{"compound": "La3EuO4Se2", "space_group": "Pm, no. 6", "method": "r²SCAN", "mass per unit volume [g/cm3]": 6.46, "energy above the convex hull of competing phases [meV/atom]": 13, "cohesive energy Ec [eV per atom]": 6.27, "density of states at the Fermi level [per eV per atom]": 0.52}
{"compound": "CuBr3 (copper bromide)", "space_group": "P-1, no. 2", "method": "rev-vdW-DF2", "mass per unit volume [g/cm3]": 4.81, "density of states at the Fermi level [per eV per atom]": 0.353}
{"compound": "α-AgF2", "space_group": "Pbca, no. 61", "method": "r²SCAN", "mass per unit volume [g/cm3]": 5.79, "cohesive energy Ec [eV per atom]": 2.87, "experiment": "density = 5.942 g/cm³ (orthorhombic)"}
{"compound": "WRe2B", "space_group": "Pnma", "method": "r²SCAN", "mass per unit volume [g/cm3]": 18.63, "energy above the convex hull of competing phases [meV/atom]": 13, "cohesive energy Ec [eV per atom]": 7.55, "density of states at the Fermi level [per eV per atom]": 0.46}